At the r2SCAN-L level, W substituting for Hf in HfTa2NbC4 (space group R3m) (1 in 4) shows a DOS within ~0.4 eV of EF of 0.317 states/eV per atom.
According to r2SCAN+SOC, substitutional lutetium on the palladium site in PdCoO2 delafossite (site fraction 1/7) has a DOS within ~0.4 eV of EF of 0.213 states/eV per atom.
At the GGA-PBEsol level, titanium vanadium molybdenum nitride (Ti2VMo5N4) (space group Pmm2, #25) shows a DOS within ~0.4 eV of EF of 0.564 states/eV per atom.
According to MS-PBEl, HfMoS2Te2 (space group Cm) has a DOS within ~0.4 eV of EF of 0.402 states/eV per atom.
At the GGA-PBEsol level, strontium palladium antimonide (SrPd2Sb) (space group Pnma, #62) shows a DOS within ~0.4 eV of EF of 0.329 states/eV per atom, a Voigt–Reuss–Hill shear modulus of 28.42 GPa, an E_VRH of 76.66 GPa, a Poisson's ratio (Hill) of 0.349, a longitudinal wave speed cL in a polycrystal of 3.906 km/s and a transverse acoustic velocity vT in polycrystalline form of 1.883 km/s.
At the r2SCAN+SOC level, a neutral Rh-on-Ir antisite in Ti2IrRh9 (space group P4/mmm) (48-atom cell) shows a DOS within ~0.4 eV of EF of 0.867 states/eV per atom.
At the r²SCAN level, lanthanum gold gallium silicide (La2Au4Ga3Si) (space group P-4m2, #115) shows a DOS within ~0.4 eV of EF of 0.467 states/eV per atom.
According to HSE, Y2Au2In intermetallic (space group P4/mbm, #127) has a DOS within ~0.4 eV of EF of 0.488 states/eV per atom.
At the HISS level, Hf15NbRh4Zn4 intermetallic (space group I4mm, #107) shows a DOS within ~0.4 eV of EF of 0.445 states/eV per atom.
According to GGA-PBEsol, Ti4Pt2SiGe3 (space group Amm2, #38) has a DOS within ~0.4 eV of EF of 0.667 states/eV per atom, a Voigt–Reuss–Hill shear modulus of 87.09 GPa, an E_VRH of 222.7 GPa, a highest Γ-point phonon frequency of the simulation cell of 406.0 cm-1, a mixing enthalpy with respect to P4/mbm Ti2PtSi2 and P4/mbm Ti2PtGe2 of 0.754 meV per atom and a Poisson's ratio (Hill) of 0.279.
At the LDA level, iron nickel germanide (FeNi6Ge) (space group P4/mmm, #123) shows a DOS within ~0.4 eV of EF of 0.796 states/eV per atom, a spin polarization near the Fermi level of -36.29 % and a largest single-site spin moment (m_max) of 3.046 μB.
According to GGA-PBEsol, a neutral aluminum antisite on the copper site (site 1 of 5) in Ca2Cu7Al3 intermetallic (space group P2/m, #10) (24-atom supercell) has a DOS within ~0.4 eV of EF of 0.431 states/eV per atom.
At the r2SCAN+rVV10 level, YGa3As2N2 (space group Pmm2) shows a DOS within ~0.4 eV of EF of 0.107 states/eV per atom.
At the optB88-vdW level, substitutional titanium on the niobium site in niobium iron palladium antimonide (Nb8Fe2PdSb4) (space group C2, #5) (site fraction 1/16) shows a DOS within ~0.4 eV of EF of 0.768 states/eV per atom.
At the WC level, a sheet of Hf2TiSe2Te4 (remark: doubtful) shows a DOS within ~0.4 eV of EF of 0.292 states/eV per atom.
According to LDA, substitutional chlorine on the sulfur site (site 2 of 2) in Y4GaAsS2 (space group P2/m, #10) (site fraction 1/8) has a DOS within ~0.4 eV of EF of 0.336 states/eV per atom.
According to GGA-PBEsol, Ag2In intermetallic (space group Pnma, #62) has a DOS within ~0.4 eV of EF of 0.284 states/eV per atom.
According to GGA-PBEsol, Li3Au8 intermetallic (space group C2/m, #12) has a DOS within ~0.4 eV of EF of 0.258 states/eV per atom.
According to GGA-PBEsol, barium copper oxide (Ba2Cu3O5) (space group Cmmm, #65) has a DOS within ~0.4 eV of EF of 0.289 states/eV per atom.
According to vdW-DF-cx, a neutral magnesium antisite on the antimony site in magnesium antimonide (Mg7Sb) (space group P-6m2, #187) (48-atom supercell) (remark: doubtful) has a DOS within ~0.4 eV of EF of 0.430 states/eV per atom.
According to optB88-vdW, substitutional antimony on the arsenic site in SrRh6GeAs3 (space group P-6m2, #187) (site fraction 1/9) has a DOS within ~0.4 eV of EF of 0.474 states/eV per atom.
According to LDA, substitutional copper on the nickel site in Li2NiO6I (space group R3, #146) (site fraction 1/4) has a DOS within ~0.4 eV of EF of 0.368 states/eV per atom, a spin polarization near the Fermi level of 15.99 %, a total spin magnetic moment of the cell of 4.52 μB and a largest single-site spin moment (m_max) of 0.669 μB.
According to r2SCAN+SOC, a neutral yttrium interstitial in yttrium platinum phosphide (YPt3P) (space group Pm, #6) (30-atom supercell) has a DOS within ~0.4 eV of EF of 0.374 states/eV per atom.
At the r²SCAN level, a neutral indium antisite on the silver site (5-fold site) in La2Ag3Zn4In intermetallic (space group P-4m2, #115) (30-atom supercell) shows a DOS within ~0.4 eV of EF of 0.623 states/eV per atom.
According to r2SCAN+SOC, Ag4Al3 intermetallic (space group R3, #146) has a DOS within ~0.4 eV of EF of 0.287 states/eV per atom.
At the LDA level, Zn3Ga5 intermetallic (space group R-3m, #166) shows a DOS within ~0.4 eV of EF of 0.376 states/eV per atom.
According to SG4, substitutional indium on the aluminum site in strontium titanium aluminum oxide (Sr3TiAl2O9) (space group P-3m1, #164) (site fraction 1/6) has a DOS within ~0.4 eV of EF of 0.604 states/eV per atom.
At the GGA-PBEsol level, substitutional bismuth on the gallium site (site 1 of 3) in FeGa intermetallic (space group R-3m, #166) (site fraction 1/13) shows a DOS within ~0.4 eV of EF of 0.791 states/eV per atom, a spin polarization near the Fermi level of -45.83 %, a total spin magnetic moment of the cell of 23.2 μB and a largest single-site spin moment (m_max) of 2.240 μB.
At the HSE level, HfCuGe2 (space group P4/nmm) shows a DOS within ~0.4 eV of EF of 0.305 states/eV per atom.
At the HSE level, substitutional hafnium on the tantalum site (13-fold site) in Ta3Mn intermetallic (space group P4/mmm, #123) (site fraction 1/24) shows a DOS within ~0.4 eV of EF of 0.536 states/eV per atom.
At the GGA-PBEsol level, substitutional magnesium on the titanium site in TiCuAl6 intermetallic (space group P4/mmm, #123) (site fraction 1/4) shows a DOS within ~0.4 eV of EF of 0.454 states/eV per atom.
According to LDA, Hf substituting for Ti in ZrTiMoIr (space group F-43m) (1 in 8) has a DOS within ~0.4 eV of EF of 0.775 states/eV per atom.